Simulation summary

| formula | symmetry | functional | remark | result |
|---|---|---|---|---|
| Sc3Ni2Si4 | C2/m | DFT (r2SCAN) | - | calculated E<sub>gap</sub> 0.00 eV |
| Na3CmO4 | Fmmm | hybrid DFT (HSE06) | - | calculated min. direct gap 0.19 eV |
| HfAs<sub>8</sub>O<sub>18</sub> | C2/c, monoclinic | r²SCAN shifted to the HSE06 gap | - | RI at 589 nm (along b) 1.87; index of refraction at 589 nm for light polarized 30° from the c-axis 1.89; index of refraction at 589 nm along a principal axis tilted 39° from a 1.93 |
| lanthanum zinc telluride (La<sub>5</sub>Zn<sub>2</sub>Te) | I4/mcm, tetragonal | DFT (r2SCAN) | metallic, and in good metals electrons carry most of the heat | bulk-to-shear modulus ratio 2.15; longitudinal wave velocity 3.17 km/s; sound velocity v<sub>T</sub> (shear mode) 1.70 km/s; average sound velocity 1.90 km/s; Debye characteristic temperature 180 K; minimum lattice thermal conductivity κ<sub>min</sub> 0.37 W m-1 K-1 |